{"compound": "one K atom on free-standing graphene with a divacancy whose 4 rim atoms are alternately substituted by N and O", "method": "rev-vdW-DF2 on r²SCAN+rVV10 geometries", "remark": "the same calculation in r2SCAN+rVV10 missed its lab check; the top is a crossing of two electronic states", "ETS (through-sheet penetration, free atom = 0) [eV]": 1.44, "transition-state energy for passing through the sheet, relative to an adatom on the pristine sheet [eV]": 2.68}
{"compound": "gaseous TaCl4(NHMe)", "system": "name: tetrachloro(methylamido)tantalum", "method": "ωB97M-V without VV10//ωB97X-D3(BJ)", "molecular dipole moment [D]": 3.21}
{"compound": "tetragonal P4mm PbTiO3(001) ferroelectric capacitor with Al(001) electrodes under short-circuit boundary conditions", "system": "17 cation planes thick, ending in PbO, fcc Al strained to fit the film, abrupt single-domain model, planes counted from the interface that the polarization points away from", "method": "r²SCAN+rVV10", "remark": "not checked against measurements", "average Bader charge of the cations in cation plane 13 [e]": 1.43, "average Bader charge of the cations in cation plane 14 [e]": 2.29, "average Bader charge of the cations in cation plane 15 [e]": 1.43, "average Bader charge of the cations in cation plane 16 [e]": 2.29, "average Bader charge of the cations in cation plane 17 [e]": 0.92}
{"compound": "Ti-O bond breaking by HCl(aq) in TiO2 modeled as a Ti(OH)2F-OTi(OH)3 cluster", "system": "pathway with the new ligand coordinating to the metal first, 3 additional explicit waters, preformed etchant complex at 1 mol/L", "method": "ωB97M-V/SMD//B3LYP-D4", "remark": "this method missed its lab check; includes the metal's uptake of water; the metal may hold too few waters; forms with a further bridge, which can be much lower, were left out", "electronic energy of the entrance-channel complex relative to the separated-reactant asymptote [kJ/mol]": -91.6, "ΔE‡_el (separated reactants → TS1, Ti-Cl bond formation) [kJ/mol]": -54.8, "electronic energy of the first intermediate (bond intact, new non-water ligand on the metal) relative to the separated reactants [kJ/mol]": -93.4, "relative electronic energy of TS2 (H transfer, separated reactants as zero) [kJ/mol]": -58.3, "electronic energy of the second reaction intermediate referenced to the free reactants (before bond cleavage, metal bearing a new non-water ligand) [kJ/mol]": -72.4, "electronic energy ΔE of the third TS (rupture of the Ti–O bond) measured from the isolated reactants [kJ/mol]": -68.6}
{"compound": "GaN (gallium nitride)", "system": "arsenic-vacancy pair (As_N–Va_Ga), total magnetic moment 1 μB for q = 0 and 0 μB for q = -1", "method": "DD-r²SCAN", "remark": "the same atoms are lower as another defect; it has rearranged away from the named sites; the carrier changes its orbital on the way; one vibration describes it poorly; one charge is never the lowest (negative U); from an extrapolated curve; such barriers missed their lab check, and real ones can be far lower", "classical electron trapping barrier from configuration-coordinate potential energy curves, defect charge 0 before capture [eV]": 1.01}
{"compound": "excess fluorine atom in a-MoN", "system": "energetically preferred site at half saturation, equilibrated with an ideal F2 gas reservoir, averaged over cells", "method": "r2SCAN", "remark": "not checked against measurements; a most stable site has a host atom moved to another place, and a lower one may have been missed; a learned potential made the glass", "decadic logarithm of the 25 °C gas pressure in bars": -103.9, "decadic logarithm of the 100 °C gas pressure in bars": -81.3, "decadic logarithm of the 400 °C gas pressure in bars": -41.3}
{"compound": "vacancy-compensated Zn-doped Pca2₁ Hf0.5Zr0.5O2, Zn on 9.38% of cation sites and vacancies on 4.69% of O sites", "system": "stress-free, Zr15Hf14Zn3O61 SQS supercell, one configuration", "method": "r²SCAN+rVV10", "remark": "not checked against measurements", "mean optical dielectric constant": 4.79}
{"compound": "bare Ru(0001) slab", "system": "C atom (in C2H6N; bonded to 3 H and N; one of 2 alike) of reacted Ta(NMe2)5 (split into C8H24N4Ta (on Ru) and C2H6N (on Ru)), coverage 0.99 × 10¹⁴ cm⁻²", "method": "PBEsol ΔSCF on r²SCAN+rVV10 geometries", "remark": "not checked against measurements; other products may be lower", "C 1s core-level shift (CLS) referenced to C bonded to 3 H and N in a free Ta(NMe2)5 molecule, with the adsorbate-free substrate's work function added [eV]": -0.11}
{"compound": "[Ni(C7H5N2)(H2O)5]⁺ cation in water", "system": "octahedral, triplet, ligand bound by 1 ring N; ligand, in any protonation state: benzimidazole", "method": "ωB97M-V/SMD//B3LYP-D4 with 12 explicit outer waters", "total intrinsic atomic orbital (IAO) charge on the outer waters [e]": 0.27}
{"compound": "substitutional Al at the In site with added H near the interface between amorphous Al2O3 and bixbyite In2O3(001)", "system": "located in bixbyite-type In2O3 at a distance of 1.1 Å from interface 1", "method": "r2SCAN", "remark": "one site in one model; not checked against measurements", "binding energy of H relative to a free H atom (positive if bound), charge state +1 before and after binding [eV]": 5.07, "Eb(H) (isolated-atom reference, EF = EV of bixbyite In2O3, positive if bound) [eV]": 5.07, "energy released on binding a free H atom with the Fermi level in the middle of the band gap of bixbyite In2O3 [eV]": 4.44, "binding energy relative to an isolated H atom with the Fermi level at the conduction band minimum of bixbyite In2O3 (positive = bound) [eV]": 3.60}
{"compound": "In at the Cu/TiN coincidence phase boundary with (111) planes facing each other and Ti-terminated TiN", "system": "most energetically favourable site, 1 impurity atom per 0.66 nm², cell matching 4:3, misorientation 30°, strain on TiN -2.4%/-2.4%", "method": "r2SCAN", "remark": "an idealized interface, with no sites tried inside the TiN", "shortest In-Cu distance from the solute [Å]": 2.51, "shortest In-Ti distance from the solute [Å]": 2.85, "Q_Bader(In solute) [e]": -0.11, "atomic magnetic moment of the In solute, Hirshfeld partitioning [μB]": 0.00, "site volume of the In solute from Voronoi tessellation [Å³]": 13.5}
{"compound": "vacancy-compensated Sm-doped Pca2₁ HfO2, Sm on 12.5% of cation sites and vacancies on 3.12% of O sites", "system": "no applied stress, Hf28Sm4O62 quasirandom supercell (one configuration), homogeneous reversal via polar-spacer layer interchange", "method": "PBEsol", "remark": "the same calculation in r2SCAN+rVV10 missed its lab check; real films switch at far lower fields", "intrinsic coercive field from the maximum slope of the switching path, forward [MV/cm]": 9.3, "ideal coercive field from the steepest point of the switching energy profile, backward [MV/cm]": 1.3}
{"compound": "gas-phase EI fragmentation NiOI + e⁻ → [NiO]⁺ + I + 2e⁻", "method": "CCSD(T)//ωB97X-D3(BJ)", "remark": "not checked against measurements", "reaction threshold energy from thermochemistry at 0 K [eV]": 11.26}
{"compound": "wurtzite GaN with Zn on 8.33% of the cation sites and Ti on 8.33% of the cation sites", "system": "stress-free, one quasi-random Ga40Zn4Ti4N48 cell, single domain", "method": "PBEsol", "remark": "the same calculation in r2SCAN+rVV10 missed its lab check", "piezoelectric modulus d33 [pm/V]": 3.6, "piezoelectric modulus d31 [pm/V]": -1.8, "piezoelectric modulus d15 [pm/V]": -2.9, "d33,f with in-plane substrate clamping, along c [pm/V]": 2.58}
{"compound": "an isolated pair of neutral Mg and Cs atoms", "system": "lowest electronic state found", "method": "scalar-relativistic r²SCAN", "E_HOMO at R = 0.2 Å [eV]": -2.37, "E_HOMO at R = 0.25 Å [eV]": -2.18, "E_HOMO at R = 0.3 Å [eV]": -2.20, "E_HOMO at R = 0.35 Å [eV]": -2.19, "E_HOMO at R = 0.4 Å [eV]": -1.84, "E_HOMO at R = 0.45 Å [eV]": -2.57}
{"compound": "aqueous conversion of [FeF3(H2O)3] (octahedral, sextet) to [FeF3(H2O)2] (trigonal bipyramidal, sextet)", "system": "reaction balanced with liquid water", "method": "LC-ωPBE-D3(BJ)/SMD//B3LYP-D4 with no outer waters", "remark": "not checked against measurements", "ΔG⦵ at 25 °C [kJ/mol]": 2.2}
{"compound": "single Rh adatom at an A-type step on Rh(111) with Al in every other edge site", "method": "transition-state theory on PBEsol", "remark": "the same calculation in r2SCAN+rVV10 missed its lab check on barriers; the added element's arrangement is assumed", "rate constant k(25 °C) per path for hops along the step's lower edge [s⁻¹]": 0.020, "rate constant k(100 °C) per path for hops along the step's lower edge [s⁻¹]": 16, "rate constant k(250 °C) per path for hops along the step's lower edge [s⁻¹]": 31000, "rate constant k(400 °C) per path for hops along the step's lower edge [s⁻¹]": 2.1e+06}
{"compound": "Cu3Al", "space_group": "Pmmn", "system": "V_CuV_Al, in the setting with a < b", "method": "RPBE + transition-state theory with r²SCAN vibrations", "remark": "the same calculation in r2SCAN missed its lab check on diffusion in compounds; its lowest form is 2 × Cu vacancy plus Cu on Al's site; a lower path may exist", "log₁₀ of the defect's own diffusivity parallel to c (cm²/s, not multiplied by defect concentration) at 300 °C": -9.3}
{"compound": "splitting of the Si–Si linkage in Si(SiH3)2(OH)-SiH3 (a molecular model of silicon) by the combined action of HF and ethanoic acid in water", "system": "1 M pre-complexed etchant, +3 explicit H2O, associative route", "method": "LC-ωPBE-D3(BJ)/SMD//B3LYP-D4", "remark": "this method missed its lab check; the change with temperature is unreliable", "log10(k_Eyring/s⁻¹) per bond at 80 °C with 1 mol/L pre-associated etchant": -3.7}
{"compound": "a 3-layer stack of InSe in AbbA BccB AbbA stacking", "system": "sites lettered from the bottom, anions in capitals", "method": "LDA", "remark": "not checked against measurements", "VB edge position relative to E_vac on the upper side [eV]": -5.619, "EC − E_vac,top [eV]": -4.819}
{"compound": "Ru + W system (two neutral atoms in free space)", "system": "lowest-energy electronic state found", "method": "scalar-relativistic r²SCAN", "energy difference ΔE between the second-lowest and lowest electronic configurations found at a separation of 1.5 Å [eV]": 0.42, "energy difference ΔE between the second-lowest and lowest electronic configurations found at a separation of 1.6 Å [eV]": 0.26, "energy difference ΔE between the second-lowest and lowest electronic configurations found at a separation of 1.8 Å [eV]": 0.04, "energy difference ΔE between the second-lowest and lowest electronic configurations found at a separation of 2 Å [eV]": 0.18}
{"compound": "MgO (magnesium oxide)", "system": "sodium-vacancy pair (Na_Mg–Va_O), charge-state-specific ground-state geometry", "method": "HSE06", "remark": "the supercell may bias an open shell's anisotropy; not checked against measurements", "minimum dE_f/dε over defect orientations for biaxial tensile strain in the (001) plane, charge state 0 [meV/%]": -127, "maximum dE_f/dε over defect orientations for biaxial tensile strain in the (001) plane, charge state 0 [meV/%]": -67, "dE_f/dε for uniaxial stress ∥ [110] (ε > 0 in tension, q = 0, min. over orientations) [meV/%]": -61, "strain derivative of the defect formation energy for uniaxial stress along [110] (tensile strain positive), charge state 0, maximum over defect orientations [meV/%]": -32}
{"compound": "InGaZnO4 (amorphous)", "system": "Ga atom (with a share of the trapped electrons; neighbours O at 1.90, 1.93 and 1.94 Å; nearest metal Zn at 2.49 Å; 3.8 Å from the defect) at an O vacancy (charge 0; the missing O was bonded to 2 Ga and 1 Zn; nearest metals Ga at 2.3 Å, Zn at 2.7 Å, Ga at 3.1 Å, Ga at 3.2 Å and Zn at 3.5 Å)", "method": "HSE06 ΔSCF on r²SCAN geometries", "remark": "not checked against measurements; a learned potential made the glass; includes a lasting rearrangement of the glass", "Ga 2p BE shift vs. mean Ga BE of the defect-free film [eV]": -0.79}
{"compound": "the reaction MoOI4* → MoI4* + O* on Si-terminated tetragonal MoSi2(112)", "method": "harmonic transition-state theory on rev-vdW-DF2", "remark": "this method missed its lab check on barriers; the surface itself rearranges; an earlier saddle may be higher", "log10 of the rate constant of the forward reaction in s⁻¹ at 200 °C": 9.3, "log10 of the rate constant of the forward reaction in s⁻¹ at 300 °C": 9.8, "log10 of the rate constant of the forward reaction in s⁻¹ at 400 °C": 10.1}
{"compound": "an isolated pair of neutral Ru and Sn atoms", "system": "lowest electronic state found, head-on collision, by centre-of-mass energy", "method": "scalar-relativistic LDA", "remark": "not checked against measurements", "distance of closest approach at 1 eV [Å]": 1.849, "distance of closest approach at 3 eV [Å]": 1.790, "distance of closest approach at 10 eV [Å]": 1.655, "distance of closest approach at 30 eV [Å]": 1.460, "distance of closest approach at 100 eV [Å]": 1.200, "distance of closest approach at 300 eV [Å]": 0.948}
{"compound": "loss of one H atom from adsorbed NH3 to the Mo(110) surface, leaving NH2* and H*, at a chlorine precoverage of 5.3 atoms per nm²", "system": "supercell area of 1.12 nm²", "method": "optB88-vdW//rev-vdW-DF2", "remark": "the same calculation in rev-vdW-DF2 missed its lab check on clean surfaces' barriers; the layer rearranges into a higher form than its reference, and a lower one may exist; any barrier to entering the layer is left out", "apparent activation energy relative to the gas-phase reactant [eV]": 0.08}
{"compound": "Ir adatom bearing a cyclic CCHCHCHCH ligand on Ir(211)", "method": "optB88-vdW//rev-vdW-DF2", "remark": "the same calculation in rev-vdW-DF2 missed its lab check", "formation energy, ΔE_form, using solid Ir, CH4 gas and H2 gas as references [eV]": 4.42}
{"compound": "HfZrO4", "space_group": "P-1", "system": "interstitial B, an ordered alloy", "method": "r²SCAN with HSE06 band edges", "remark": "a lower state may be missing; the host's gap may be too narrow", "(+3/+1) CTL above the VBM [eV]": 3.76, "(+3/+1) CTL below the CBM [eV]": 1.62}
{"compound": "gas-phase dissociative electron attachment e⁻ + InHEt2 → InEt2 + H⁻", "method": "r²SCAN-D4//ωB97X-D3(BJ)", "remark": "not checked against measurements", "reaction threshold energy from thermochemistry at 0 K [eV]": 2.16}
{"compound": "gaseous AlMe2(CH2SiMe3)", "system": "name: dimethyl(trimethylsilylmethyl)aluminium", "method": "PBE0-D3(BJ)//ωB97X-D3(BJ)", "vertical IE [eV]": 8.75, "adiabatic IP [eV]": 8.00}
{"compound": "a-InGaZnO (In:Ga:Zn = 4:2:3)", "system": "O atom (bonded to 3 In and 1 Zn; 3.67 Å from the defect) at an O vacancy (charge +2; the missing O was bonded to 1 In, 1 Ga and 1 Zn; nearest metals Zn at 2.0 Å, Ga at 2.5 Å, In at 2.5 Å, Zn at 3.2 Å and Ga at 3.6 Å)", "method": "LAK on r²SCAN geometries", "remark": "such values missed their lab check; a learned potential made the glass", "¹⁷O QCC (C_Q) [MHz]": 1.29}
{"compound": "hydrogen-passivated silicon (001) surface with 2×1 periodicity", "system": "reaction Si3H8(g) + H* → Si2H5* + SiH4(g) (exchange with a surface group; the molecule's Si atom gives one of its own H atoms to the leaving group, and takes the surface's) at a surface Si atom, 2.36 nm² supercell", "method": "transition-state theory on ωB97M-V//r²SCAN+rVV10", "remark": "not checked against measurements", "common logarithm of the barrier-crossing frequency per free site, in s⁻¹, from the gas at 1 Torr and 400 °C": -7.2, "common logarithm of the barrier-crossing frequency per free site, in s⁻¹, from the gas at 1 Torr and 600 °C": -5.2, "common logarithm of the barrier-crossing frequency per free site, in s⁻¹, from the gas at 1 Torr and 800 °C": -3.9, "common logarithm of the barrier-crossing frequency per free site, in s⁻¹, from the gas at 1 Torr and 1000 °C": -3.0, "log k (base 10, s⁻¹) referenced to the adsorbed state, T = 400 °C": 0.5, "log k (base 10, s⁻¹) referenced to the adsorbed state, T = 600 °C": 3.3}